DFT (LDA) predicts that MgCuAg in Imma (remark: doubtful: the cell and its end members may not have kept one structure) has a ΔE_mix vs. Fd-3m MgCu2 and Fd-3m MgAg2 of 21.03 meV/atom.